{"formula": "rutile VO2", "sg": "P42/mnm", "case": "Mo substituting for V, 1 in 8", "xc": "GGA-PBEsol", "energy of substitution [eV]": 1.50}
{"formula": "La2ScTaO7", "sg": "Imma", "case": "Cd substituting for Sc, 1 in 4", "xc": "r²SCAN", "energy of substitution [eV]": 8.27}
{"formula": "A15 V3Ge", "case": "rhenium incorporated on the vanadium sublattice, sublattice concentration 1/24", "xc": "HSE06", "energy of substitution [eV]": -0.54}
{"formula": "MgScSe2", "sg": "R3m", "case": "sulfur incorporated on the selenium sublattice (site 1 of 2), sublattice concentration 1/14", "xc": "PET-OMAD-S (machine-learned potential)", "energy of substitution [eV]": -0.39}
{"formula": "Sc2Ir6B", "sg": "Fm-3m", "case": "yttrium incorporated on the scandium sublattice, sublattice concentration 1/8", "xc": "HSE06", "energy of substitution [eV]": 0.66}
{"formula": "Nb4NiInC2", "sg": "P-6m2", "case": "cobalt incorporated on the nickel sublattice, sublattice concentration 1/4", "xc": "r²SCAN", "energy of substitution [eV]": 0.48}
{"formula": "CaCu2O3", "sg": "Pmmn", "case": "silver incorporated on the copper sublattice, sublattice concentration 1/16", "xc": "LDA", "remark": "doubtful: it includes the strain energy of another functional's geometry", "energy of substitution [eV]": 1.02}
{"formula": "Zr3TiSeTe7", "sg": "P3m1", "case": "Bi substituting for Te (site 6 of 7), 1 in 21", "xc": "rVV10", "energy of substitution [eV]": 1.44}